Calculated properties

DFT-r2SCAN predicts that monoclinic TiK₂HF₇ (P2₁/m) has a hole mass along the b-axis of 13 m_e and an a-axis hole effective mass of 18 m_e.

DFT-r2SCAN predicts that tetragonal PtCa₂SrBa (P4/mmm) has a Ba 5p orbital occupancy per atom of 6.0, a Ba 5p-band center vs. EF (occupied states) of -13.95 eV, a Pt 5d orbital occupancy per atom of 9.6 and a Pt 5d-band center vs. EF (occupied states) of -3.03 eV.

r²SCAN+rVV10 predicts that triclinic Au₂SeCl₂ (P1̄) has a m*_DOS,h of 0.99 m_e, a VB effective density of states at 300 K of 2.5e+19 per cm³ and an energy offset between the first and second valence bands of 0.04 eV.

DFT-r2SCAN gives tetragonal RuLaGe₃ (I4mm) a bulk resistivity times mean free path along the axis where the product is largest of 23.6 ×10⁻¹⁶ Ω m².

DFT-r2SCAN predicts that tetragonal MgScAcGe₂ (I4̄m2) has a cell volume per atom of 24.1 Å3/atom.

DFT-r2SCAN predicts that monoclinic silver hexafluorotantalate (C2/m) has a principal component of the electric field gradient at the silver site of 6.09 ×10²¹ V/m², an asymmetry parameter of the electric field gradient at Ag of 0.24, a principal component of the electric field gradient at the tantalum site of -3.41 ×10²¹ V/m², an asymmetry parameter of the electric field gradient at Ta of 0.09, a Ta quadrupolar coupling constant CQ (absolute value) of 261 MHz and a position of the highest-frequency peak in the tantalum NQR spectrum of 55.9 MHz.

DFT-r2SCAN predicts that hexagonal ZnMg₁₅ (P6̄m2) has a bare conduction-electron plasma energy Ep of 6.28 eV, a lowest plasmon energy of 10.96 eV, a plasmonic quality factor −ε1/ε2 at 633 nm of 3.5, a solar absorptance αs (opaque) of 11 %, a T_vis of a 10 nm film of 23 % and a width of the hyperbolic frequency range of 0.00 eV.

r²SCAN+U gives tetragonal HfFeSr₂O₆ (P4/mmm) a calculated band gap in the semiconducting spin channel of 1.40 eV.

DFT-r2SCAN predicts that cubic Ru₂Ag₂O₇ (Fd3̄m) has a N(EF) of 0.30 per eV per atom.

r²SCAN shifted to the HSE06 gap predicts that rhombohedral Cd₂Li₂SbP (R3m) has a calculated onset–gap separation (E_onset − E_gap) of 0.12 eV, a direct absorption edge (α = 10 μm⁻¹) of 2.19 eV, an α at 589 nm (direct transitions only) of 8.1 per μm and an ideal solar cell efficiency η (thickness L = 0.5 μm, direct absorption) of 7.6 %.

r²SCAN+rVV10 predicts that Sr2TlN (Cmcm) has a C_abs/V of a small sphere in water (400–700 nm) of 24 μm²/μm³ and a C_abs/V of a small sphere in water (700–1350 nm) of 7.7 μm²/μm³.

DFT-r2SCAN gives CaSc5Pt6 (Cmmm) a bare conduction-electron plasma energy Ep of 6.31 eV, a lowest principal unscreened plasma frequency of 5.97 eV, a lowest plasmon energy of 11.91 eV, a plasmonic quality factor −ε1/ε2 at 633 nm of 0.74, a solar absorptance αs (opaque) of 34 % and a T_vis of a 10 nm film of 47 %.